Gd2O3 [C2/m] was studied in r2SCAN meta-GGA, where its largest atomic moment equals 6.85 μB, its magnetisation equals 0.00 T and its lead of parallel spins over the best other order equals -4 meV per magnetic atom.
Cu3SeTaTe3 [R3m] was studied in HSE06 hybrid DFT, where its calculated band gap equals 1.75 eV.
Within r2SCAN meta-GGA, half-Heusler LaPtBi [F-43m] is found to have a volume of 27.8 Å³/atom.
Within r2SCAN+rVV10, BaBi2KO6 [Fm-3m] is found to have a shear modulus of 79 GPa and a Young's modulus of 198 GPa.
Na2S4SnZn [I-42m] was studied in r2SCAN meta-GGA, where its electronic permittivity by r2SCAN equals 5.10.
Within Ziman's formula (on r2SCAN's electron-phonon coupling, with PBEsol's spin-orbit correction), Si4TiW [F222] (spin-orbit: if heavy) is found to have a rise of the phonon-limited resistivity with temperature at 300 K in r2SCAN, with any correction for spin-orbit coupling of 0.406 % per K.
Within r2SCAN meta-GGA, Ta2Fe4GaAl [R-3m] is found to have a volume of 12.6 Å³/atom.
Within r2SCAN+rVV10, Ru4GaGe3 [R3] is found to have a net magnetic moment of 0.00 μB/atom.
Within r2SCAN meta-GGA, N4P2Pb [Ama2] is found to have a volume of 12.5 Å³/atom.
Ga2InN3 [Pna21] was studied in r2SCAN+rVV10, where its net magnetic moment equals 0.00 μB/atom.
Within a fit to the RPA's screening (on r2SCAN's bands), TcTeV [F-43m] is found to have an inverse range of the screening of 1.45 Å⁻¹.
Within HSE06 hybrid DFT, Be4MgSe5 [P21] is found to have a calculated band gap of 4.29 eV.